Formula  Method  d(C_ads–Rh_surf), shortest [Å]
atomic C adsorbed on Rh(100)  rev-vdW-DF2  1.99